When Sc-substituted Pbca Hf₀.₅Zr₀.₅O₂ (antipolar orthorhombic), Sc/(all cations) = 6.25%, compensating O vacancy site fraction = 1.56% (clamped to the polar phase's (111) plane at +1% biaxial strain, in its own lowest orientation, one quasi-random Hf15Zr15Sc2O63 cell) is calculated with r2SCAN+rVV10, the effective number of nearest neighbors of Sc is 6.3, the average bond length of Sc is 2.151 angstrom, the effective number of nearest neighbors of Hf is 6.8, the average bond length of Hf is 2.139 angstrom, the effective number of nearest neighbors of Zr is 6.7 and the average bond length of Zr is 2.152 angstrom. We ran r2SCAN+rVV10 on t-phase ZrO₂ (P42/nmc) doped with 3.12% Sc (cation-site basis) and 1.56% Cl (anion-site basis) (stress-free, one quasi-random Zr31ScO63Cl cell) and found that its effective number of nearest neighbors of Sc is 5.4, its average bond length of Sc is 2.065 angstrom, its effective number of nearest neighbors of Zr is 6.4, its average bond length of Zr is 2.145 angstrom, its effective number of nearest neighbors of O is 3.2 and its average bond length of O is 2.143 angstrom. When P42/nmc-phase ZrO₂ whose cation sites are 6.25% Sc and whose O sites are 1.56% vacant, the vacancies compensating the dopant (clamped to the polar phase's (001) plane at -3% biaxial strain, in its own lowest orientation, one quasi-random Zr30Sc2O63 cell) is calculated with r2SCAN+rVV10, the effective number of nearest neighbors of Sc is 6.1, the average bond length of Sc is 2.124 angstrom, the effective number of nearest neighbors of Zr is 6.7, the average bond length of Zr is 2.141 angstrom, the effective number of nearest neighbors of O is 3.4 and the average bond length of O is 2.141 angstrom. We ran r2SCAN+rVV10 on monoclinic (P21/c) HfO2 with Sc on 6.25% of the cation sites and compensating vacancies on 1.56% of the O sites (clamped to the polar phase's (111) plane at -1% biaxial strain, in its own lowest orientation, one quasi-random Hf30Sc2O63 cell) (remark: the monoclinic phase is strongly distorted) and found that its effective number of nearest neighbors of Sc is 5.6, its average bond length of Sc is 2.097 angstrom, its effective number of nearest neighbors of Hf is 6.3, its average bond length of Hf is 2.112 angstrom, its effective number of nearest neighbors of O is 3.3 and its average bond length of O is 2.114 angstrom. We ran r2SCAN+rVV10 on LaScO₃ (perovskite) ((110) film at -2% biaxial strain, space group Pnma) (remark: not checked against measurements) and found that its effective number of neighbours coordinating scandium is 6, its maximum displacement d_max of Sc from its ideal site is 0.00 angstrom and its maximum displacement d_max of O from its ideal site is 0.58 angstrom. We ran r2SCAN+rVV10 on Ti-doped rocksalt Al₀.₆₇Sc₀.₃₃N with Ti on 18.8% of cation sites and charge-compensating cation vacancies on 6.25% (stress-free, one quasi-random Al20Sc16Ti9N48 cell) and found that its effective number of nearest neighbors of Sc is 5.8, its average bond length of Sc is 2.172 angstrom, its effective number of nearest neighbors of Al is 5.7, its average bond length of Al is 2.059 angstrom, its effective number of nearest neighbors of Ti is 5.4 and its average bond length of Ti is 2.057 angstrom. We ran r2SCAN+rVV10 on Sc-doped wurtzite GaN with Sc on 50% of cation sites, confined to alternate (0001) planes (stress-free, Ga24Sc24N48 cell) and found that its effective number of nearest neighbors of Sc is 3.9, its average bond length of Sc is 2.056 angstrom, its effective number of nearest neighbors of Ga is 4.0, its average bond length of Ga is 1.992 angstrom, its effective number of nearest neighbors of N is 3.9 and its average bond length of N is 2.022 angstrom. We ran r2SCAN+rVV10 on HfO₂ (polar orthorhombic, No. 29) doped with Sc on 12.5% of cation sites and F on 6.25% of anion sites (stress-free, one quasi-random Hf28Sc4O60F4 cell) and found that its effective number of nearest neighbors of Sc is 6.9, its average bond length of Sc is 2.147 angstrom, its effective number of nearest neighbors of Hf is 6.7, its average bond length of Hf is 2.128 angstrom, its effective number of nearest neighbors of O is 3.4 and its average bond length of O is 2.125 angstrom. When antipolar orthorhombic (Pbca) ZrO₂ co-doped with 3.12 cat.% Sc and 3.12 cat.% Ta (stress-free, one quasi-random Zr30ScTaO64 cell) is calculated with r2SCAN+rVV10, the effective number of nearest neighbors of Sc is 6.9, the average bond length of Sc is 2.170 angstrom, the effective number of nearest neighbors of Zr is 6.8, the average bond length of Zr is 2.148 angstrom, the effective number of nearest neighbors of Ta is 6.8 and the average bond length of Ta is 2.051 angstrom. When non-polar orthorhombic (Pbcn) HfO2 with Sc on 6.25% of the cation sites, compensating vacancies on 1.56% of the O sites and uncompensated vacancies on 3.12% of the O sites (stress-free, one quasi-random Hf30Sc2O61 cell) is calculated with r2SCAN+rVV10, the effective number of nearest neighbors of Sc is 5.4, the average bond length of Sc is 2.081 angstrom, the effective number of nearest neighbors of Hf is 5.6, the average bond length of Hf is 2.077 angstrom, the effective number of nearest neighbors of O is 2.9 and the average bond length of O is 2.078 angstrom. We ran r2SCAN+rVV10 on polar orthorhombic (Pca21) ZrO2 with Sc on 6.25% of the cation sites and Nb on 6.25% of the cation sites (stress-free, one quasi-random Zr28Sc2Nb2O64 cell) and found that its effective number of nearest neighbors of Sc is 6.6, its average bond length of Sc is 2.156 angstrom, its effective number of nearest neighbors of Zr is 6.7, its average bond length of Zr is 2.144 angstrom, its effective number of nearest neighbors of Nb is 6.5 and its average bond length of Nb is 2.043 angstrom.